Within PBEsol, CuGePAs (R3m) is found to have a bulk modulus K of 82 GPa.
Ca2SrO3 (P-3m1) was studied in PET-OMAD-S (machine-learned potential), where its bulk modulus K equals 103 GPa.
Within PET-OMAD-S (machine-learned potential), Hg4S3Te (P3m1) is found to have a bulk modulus K of 51 GPa.
Within MACE-MPA-0 (machine-learned potential), AuPdCuSn (I-4m2) is found to have a bulk modulus K of 111 GPa.
Within PBEsol, Sr2HfTe4 (Pbam) is found to have a bulk modulus K of 37 GPa.
Within PBEsol, IrCu2 (Immm) is found to have a bulk modulus K of 226 GPa.
Cu2ZnIn2Se3S2 (Cm) was studied in SevenNet-0 (machine-learned potential), where its bulk modulus K equals 53 GPa.
Cu3NbSeTe3 (R3m) was studied in PBEsol, where its bulk modulus K equals 38 GPa.
MnFe3 (Pm-3m) was studied in MEAM (force field), where its bulk modulus K equals 164 GPa.
Within HISS, Pb3CdSeTe3 (Amm2) is found to have a bulk modulus K of 29 GPa.
MgNb2Ir3 (P4/mmm) was studied in PBEsol, where its bulk modulus K equals 208 GPa.
Within LDA, Y3SnAs4 (Pm-3m) is found to have a bulk modulus K of 83 GPa.
Within PET-MAD-S 1.6+D3(BJ) (machine-learned potential), ZnMoN2 (P6_3/mmc) is found to have a bulk modulus K of 287 GPa.
Ga5PAsSb3 (R3m) was studied in PBEsol, where its bulk modulus K equals 58 GPa.
Cs2Be2BrCl5 (Cm) was studied in PBEsol, where its bulk modulus K equals 11 GPa.
Within PBEsol, Ga2Al2P3Sb (P3m1) is found to have a bulk modulus K of 74 GPa.